compound & case & functional & remark & ground-state S partial charge from intrinsic atomic orbitals [e] \\
\hline
Al$_2$O$_3$ film on the Al$_{0.25}$Ga$_{0.75}$N(0001) substrate & added S atom (bonded to 3 Ga at 2.27 to 2.28 Å; 0.5 Å into the Al0.25Ga0.75N from the interface at the N face (000-1) of Al0.25Ga0.75N) at an N dangling bond (backed by three Ga) with S in place of the N (charge 0; 0.5 Å into the Al0.25Ga0.75N from the interface at the N face (000-1) of Al0.25Ga0.75N) in a stack & HSE & one small model of the interface; the glass has partly ordered & -0.19 \\